First-principles data

We ran r2SCAN on Ti3VGa2 (P-3m1) and found that its reflectance (450 nm) is 54 %, its reflectance (550 nm) is 54 %, its reflectance (633 nm) is 54 % and its reflectance (650 nm) is 54 %.

When Tm3Cu4Sn4 (C2/m) is calculated with r2SCAN, the reflectance (450 nm) is 51 %, the reflectance (550 nm) is 50 %, the reflectance (633 nm) is 48 % and the reflectance (650 nm) is 49 %.

We ran r2SCAN on MgNi₃Si₂ (P6/mmm, No. 191) and found that its reflectance (450 nm) is 46 %, its reflectance (550 nm) is 58 %, its reflectance (633 nm) is 60 % and its reflectance (650 nm) is 59 %.

When RhIrZn₆ (Pmm2, No. 25) is calculated with r2SCAN, the reflectance (450 nm) is 52 %, the reflectance (550 nm) is 56 %, the reflectance (633 nm) is 58 % and the reflectance (650 nm) is 58 %.

We ran r2SCAN on Mg₃AuAl₃Si₂ (P6̄2m, No. 189) and found that its reflectance (450 nm) is 60 %, its reflectance (550 nm) is 57 %, its reflectance (633 nm) is 63 % and its reflectance (650 nm) is 62 %.

We ran r2SCAN on ZrAg₄Zn₅ (P4/mmm, No. 123) and found that its reflectance (450 nm) is 49 %, its reflectance (550 nm) is 56 %, its reflectance (633 nm) is 74 % and its reflectance (650 nm) is 77 %.

When BaPt₂Sb₂ (P2₁/m, No. 11) is calculated with r2SCAN, the reflectance (450 nm) is 36 %, the reflectance (550 nm) is 43 %, the reflectance (633 nm) is 50 % and the reflectance (650 nm) is 52 %.

We ran r2SCAN on V₅Mo₂Al (I4/mmm, No. 139) and found that its reflectance (450 nm) is 56 %, its reflectance (550 nm) is 54 %, its reflectance (633 nm) is 57 % and its reflectance (650 nm) is 58 %.

We ran r²SCAN+rVV10 on ThSbSe (P4/nmm, No. 129) and found that its reflectance (450 nm) is 41 %, its reflectance (550 nm) is 32 %, its reflectance (633 nm) is 34 % and its reflectance (650 nm) is 36 %.

We ran r2SCAN on CaYRh₂ (P4/mmm, No. 123) and found that its reflectance (450 nm) is 35 %, its reflectance (550 nm) is 50 %, its reflectance (633 nm) is 57 % and its reflectance (650 nm) is 59 %.

When Ca₂AgIn (Pmma, No. 51) is calculated with r2SCAN, the reflectance (450 nm) is 51 %, the reflectance (550 nm) is 52 %, the reflectance (633 nm) is 61 % and the reflectance (650 nm) is 63 %.

When Ca₃Cu₂Zn (P4/mmm, No. 123) is calculated with r2SCAN, the reflectance (450 nm) is 43 %, the reflectance (550 nm) is 51 %, the reflectance (633 nm) is 61 % and the reflectance (650 nm) is 61 %.

We ran r2SCAN on VNi4Cu3 (I4/mmm) and found that its reflectance (450 nm) is 66 %, its reflectance (550 nm) is 69 %, its reflectance (633 nm) is 71 % and its reflectance (650 nm) is 72 %.

When LiPd₃Ga (Cmcm, No. 63) is calculated with r2SCAN, the reflectance (450 nm) is 51 %, the reflectance (550 nm) is 53 %, the reflectance (633 nm) is 62 % and the reflectance (650 nm) is 63 %.

We ran r2SCAN on LaY2Cu4Ge4 (Immm) and found that its reflectance (450 nm) is 48 %, its reflectance (550 nm) is 47 %, its reflectance (633 nm) is 46 % and its reflectance (650 nm) is 46 %.

When YMnRuC2 (I-4m2) is calculated with r2SCAN, the reflectance (450 nm) is 45 %, the reflectance (550 nm) is 50 %, the reflectance (633 nm) is 51 % and the reflectance (650 nm) is 52 %.